Calculated properties

Calculations on hexagonal Rb$_{2}$CdZnBi$_{2}$ (No. 187) with DFT-r2SCAN yield a density of 5.532 g/cc, a mean nearest-neighbour distance of 3.184 Å, a unit-cell parameter a of 4.864 Å, a length of lattice vector c of 11.23 Å and an average nearest-neighbor distance at the 3-coordinate Bi site of 2.808 Å. Calculations on monoclinic Rb$_{2}$Ag$_{2}$ThO$_{4}$ (No. 12) with DFT-r2SCAN yield a density of 6.445 g/cc, a mean nearest-neighbour distance of 2.222 Å, a unit-cell parameter a of 13.39 Å, a length of lattice vector b of 3.809 Å, a length of lattice vector c of 9.565 Å and a lattice angle β of the conventional cell of 133.8 degrees.